compound  case  theory  remark  result
amorphous In-Ga oxide (In:Ga = 1:5)  O atom (bonded to 3 Ga at 1.89 to 1.90 Å), defect-free, quenched sample 4  r2SCAN with semicore states  such values missed their lab check; a learned potential made the glass  ¹⁷O quadrupolar coupling constant C_Q 4.73 MHz
amorphous mixed oxide of indium, gallium and zinc in the atomic proportions 2:1:1  O atom (bonded to 2 Ga and 2 Zn; 2.90 Å from the defect) at an O vacancy holding one H (charge -1; as H on metal; the missing O was bonded to 1 Ga and 2 Zn; nearest metals Zn at 1.6 Å, Ga at 1.6 Å, Zn at 2.6 Å, Zn at 2.7 Å and Zn at 3.4 Å)  r²SCAN  such values missed their lab check; a learned potential made the glass; it may ionize in a larger cell; metals trap two of the electrons, and in HSE06 such forms are almost never as stable as charge +1  ¹⁷O quadrupolar coupling constant C_Q -2.17 MHz; asymmetry ηQ of the quadrupole coupling tensor 0.76
amorphous indium-gallium oxide (1:2 In:Ga)  O atom (bonded to 2 Ga at 1.81 to 1.86 Å), pristine, quenched model 8  LAK on r2SCAN geometries  such values missed their lab check; a learned potential made the glass  ¹⁷O quadrupolar coupling constant C_Q 4.12 MHz
amorphous indium-gallium oxide (2:1 In:Ga)  O atom (bonded to 3 In and 1 Ga at 1.90 to 2.35 Å), pristine, quenched model 4  LAK on r2SCAN geometries  such values missed their lab check; a learned potential made the glass  ¹⁷O quadrupolar coupling constant C_Q -2.37 MHz
amorphous indium-zinc oxide (2:1 In:Zn)  O atom (bonded to 3 In and 1 Zn; 3.87 Å from the defect) at an O vacancy holding one H (charge -1; as H on metal; the missing O was bonded to 4 In; nearest metals In at 2.0 Å, In at 2.2 Å, In at 2.3 Å, In at 2.6 Å and Zn at 3.5 Å)  r²SCAN  such values missed their lab check; a learned potential made the glass; it may ionize in a larger cell; metals trap two of the electrons, and in HSE06 such forms are almost never as stable as charge +1; the sign means little, as η is near 1  ¹⁷O quadrupolar coupling constant C_Q -3.14 MHz; asymmetry ηQ of the quadrupole coupling tensor 0.94
amorphous mixed oxide of indium, gallium and zinc in the atomic proportions 1:3:2  O atom (bonded to 2 In and 1 Ga; 3.00 Å from the defect) at an O vacancy (charge +2; the missing O was bonded to 1 In and 2 Ga; nearest metals Ga at 2.4 Å, In at 2.5 Å, Ga at 2.5 Å, Zn at 2.9 Å and Zn at 3.3 Å)  r²SCAN  such values missed their lab check; a learned potential made the glass  ¹⁷O quadrupolar coupling constant C_Q 6.04 MHz; asymmetry ηQ of the quadrupole coupling tensor 0.51
amorphous mixed oxide of indium, gallium and zinc in the atomic proportions 2:3:1  O atom (bonded to 2 In and 2 Zn; 2.59 Å from the defect) at an O vacancy with one H 2.9 Å away (charge -1; as H on metal; the missing O was bonded to 1 In and 2 Ga; the metals nearest to the vacant site are Ga at 1.4 Å, Ga at 1.6 Å, In at 2.2 Å, Ga at 2.8 Å and Ga at 3.5 Å)  HSE06 on r2SCAN geometries  such values missed their lab check; a learned potential made the glass; metals trap two of the electrons, and in HSE06 such forms are almost never as stable as charge +1  ¹⁷O quadrupolar coupling constant C_Q 1.17 MHz
amorphous mixed oxide of indium, gallium and zinc in the atomic proportions 10:1:1  O atom (bonded to 3 In and 1 Ga; 3.13 Å from the defect) at interstitial H (charge -1; as H on metal; nearest metals In at 1.9 Å, In at 2.2 Å, Ga at 2.9 Å, Zn at 2.9 Å and In at 3.1 Å)  r²SCAN  such values missed their lab check; a learned potential made the glass; usually not the lowest form at this charge  ¹⁷O quadrupolar coupling constant C_Q -3.75 MHz; asymmetry ηQ of the quadrupole coupling tensor 0.70
amorphous indium-gallium oxide (3:1 In:Ga)  O atom (bonded to 4 In; 3.02 Å from the defect) at an O vacancy holding one H (charge +1; as H on metal; the missing O was bonded to 4 In; nearest metals In at 2.2 Å, In at 2.4 Å, In at 2.6 Å, In at 2.7 Å and Ga at 2.9 Å)  r²SCAN  such values missed their lab check; a learned potential made the glass  ¹⁷O quadrupolar coupling constant C_Q 3.31 MHz; asymmetry ηQ of the quadrupole coupling tensor 0.83
amorphous mixed oxide of indium, gallium and zinc in the atomic proportions 1:3:6  O atom (bonded to 2 Ga and 1 Zn; 3.37 Å from the defect) at an O vacancy (charge 0; the missing O was bonded to 2 Ga and 1 Zn; nearest metals Ga at 1.0 Å, Ga at 2.0 Å, Zn at 2.4 Å, Zn at 3.1 Å and Zn at 3.6 Å)  HSE06 on r2SCAN geometries  such values missed their lab check; a learned potential made the glass  ¹⁷O quadrupolar coupling constant C_Q 3.88 MHz
amorphous gallium-zinc oxide (5:1 Ga:Zn)  O atom (bonded to 3 Ga; 2.80 Å from the defect) at an O vacancy holding two H (charge 0; as two H on metals; the missing O was bonded to 3 Ga; nearest metals Ga at 1.8 Å, Ga at 2.1 Å, Ga at 2.2 Å, Ga at 3.1 Å and Zn at 3.4 Å)  LAK on r2SCAN geometries  such values missed their lab check; a learned potential made the glass  ¹⁷O quadrupolar coupling constant C_Q 4.30 MHz
amorphous gallium-zinc oxide (1:2 Ga:Zn)  O atom (bonded to 1 Ga and 3 Zn; 2.62 Å from the defect) at an O vacancy holding one H (charge -1; as H on metal; the missing O was bonded to 1 Ga and 3 Zn; nearest metals Zn at 1.7 Å, Ga at 1.9 Å, Zn at 1.9 Å, Zn at 2.0 Å and Zn at 3.5 Å)  HSE06 on r2SCAN geometries  such values missed their lab check; a learned potential made the glass; it may ionize in a larger cell; metals trap two of the electrons, and in HSE06 such forms are almost never as stable as charge +1; the sign means little, as η is near 1  ¹⁷O quadrupolar coupling constant C_Q 2.56 MHz
amorphous indium-zinc oxide (1:3 In:Zn)  O atom (bonded to 2 In and 2 Zn at 1.98 to 2.37 Å), pristine, quenched model 6  LAK on r2SCAN geometries  such values missed their lab check; a learned potential made the glass  ¹⁷O quadrupolar coupling constant C_Q -2.29 MHz
amorphous mixed oxide of indium, gallium and zinc in the atomic proportions 1:2:1  O atom (bonded to 2 In and 1 Ga; 3.72 Å from the defect) at an O vacancy holding two H (charge +2; as one H on metal and a hydroxyl; the missing O was bonded to 2 In, 1 Ga and 1 Zn; nearest metals Zn at 2.0 Å, In at 2.2 Å, In at 2.3 Å, Ga at 2.5 Å and In at 3.4 Å)  LAK on r2SCAN geometries  such values missed their lab check; a learned potential made the glass  ¹⁷O quadrupolar coupling constant C_Q 5.04 MHz
amorphous indium-zinc oxide (1:2 In:Zn)  O atom (bonded to 2 In and 2 Zn; 3.06 Å from the defect) at interstitial H (charge -1; as a hydroxyl; nearest metals Zn at 2.2 Å, Zn at 2.4 Å, Zn at 2.5 Å, Zn at 2.5 Å and Zn at 2.6 Å)  HSE06 on r2SCAN geometries  such values missed their lab check; a learned potential made the glass; it may ionize in a larger cell; metals trap two of the electrons, and in HSE06 such forms are almost never as stable as charge +1; includes a lasting rearrangement of the glass  ¹⁷O quadrupolar coupling constant C_Q -2.05 MHz
amorphous mixed oxide of indium, gallium and zinc in the atomic proportions 5:1:6  O atom (bonded to 1 In and 2 Zn; 2.08 Å from the defect) at an O vacancy (charge +2; the missing O was bonded to 1 In and 3 Zn; nearest metals Zn at 2.2 Å, In at 2.3 Å, Zn at 2.3 Å, Zn at 2.9 Å and Zn at 3.7 Å)  LAK on r2SCAN geometries  such values missed their lab check; a learned potential made the glass; includes a lasting rearrangement of the glass  ¹⁷O quadrupolar coupling constant C_Q 4.03 MHz
amorphous gallium-zinc oxide (1:1 Ga:Zn)  O atom (bonded to 2 Ga and 1 Zn; 2.84 Å from the defect) at an O vacancy holding one H (charge +1; as H on metal; the missing O was bonded to 2 Ga and 1 Zn; nearest metals Ga at 1.6 Å, Ga at 2.0 Å, Zn at 2.5 Å, Zn at 3.1 Å and Zn at 3.3 Å)  HSE06 on r2SCAN geometries  such values missed their lab check; a learned potential made the glass  ¹⁷O quadrupolar coupling constant C_Q 4.39 MHz
melt-quenched amorphous InGaZnO₄ (quench rate 270 K/ps)  O atom (bonded to 1 In, 1 Ga and 2 Zn; 2.75 Å from the defect) at interstitial H (charge -1; as a hydroxyl; nearest metals In at 2.4 Å, In at 2.6 Å, Zn at 2.6 Å, Zn at 2.8 Å and Ga at 2.9 Å)  HSE06 on r2SCAN geometries  such values missed their lab check; a learned potential made the glass; it may ionize in a larger cell; metals trap two of the electrons, and in HSE06 such forms are almost never as stable as charge +1; includes a lasting rearrangement of the glass  ¹⁷O quadrupolar coupling constant C_Q -2.55 MHz
amorphous Ga-Zn oxide (Ga:Zn = 2:1)  O atom (bonded to 3 Ga at 1.87 to 1.93 Å) (the higher in coupling of 2 such), defect-free, quenched sample 6  LAK on r2SCAN geometries  such values missed their lab check; a learned potential made the glass  ¹⁷O quadrupolar coupling constant C_Q 5.63 MHz
amorphous In2O3  O atom (bonded to 4 In; 3.84 Å from the defect) at interstitial H (charge -1; as H on metal; nearest metals In at 1.9 Å, In at 2.0 Å, In at 2.8 Å, In at 3.3 Å and In at 3.6 Å)  HSE06 on r2SCAN geometries  such values missed their lab check; a learned potential made the glass; usually not the lowest form at this charge  ¹⁷O quadrupolar coupling constant C_Q 1.85 MHz
amorphous In-Ga-Zn oxide (In:Ga:Zn = 3:1:1)  O atom (bonded to 4 In; 3.06 Å from the defect) at interstitial H (charge -1; as a hydroxyl; nearest metals Ga at 2.5 Å, In at 2.6 Å, In at 2.6 Å, Ga at 2.6 Å and In at 3.1 Å)  r²SCAN  such values missed their lab check; a learned potential made the glass; metals trap two of the electrons, and in HSE06 such forms are almost never as stable as charge +1  ¹⁷O quadrupolar coupling constant C_Q 1.49 MHz; asymmetry ηQ of the quadrupole coupling tensor 0.73
amorphous mixed oxide of indium, gallium and zinc in the atomic proportions 1:4:1  O atom (bonded to 3 Ga at 1.87 to 2.14 Å), pristine, quenched model 6  r2SCAN with semicore states  such values missed their lab check; a learned potential made the glass  ¹⁷O quadrupolar coupling constant C_Q 6.42 MHz
amorphous indium-zinc oxide (1:1 In:Zn)  O atom (bonded to 1 In and 2 Zn at 1.89 to 2.11 Å), pristine, quenched model 7  LAK on r2SCAN geometries  such values missed their lab check; a learned potential made the glass  ¹⁷O quadrupolar coupling constant C_Q -4.23 MHz
amorphous mixed oxide of indium, gallium and zinc in the atomic proportions 2:1:3  O atom (bonded to 2 In and 1 Ga at 1.89 to 2.13 Å), pristine, quenched model 4  r2SCAN with semicore states  such values missed their lab check; a learned potential made the glass  ¹⁷O quadrupolar coupling constant C_Q -1.22 MHz